Calculated properties

## Li2MgFeO4 [C2221], element: Li
r2SCAN+U results
remark: may include the filling of a band
binding energy Eb of the least strongly bound lithium atom: 4.50 eV
extraction voltage of the most weakly bound Li atom: 4.50 V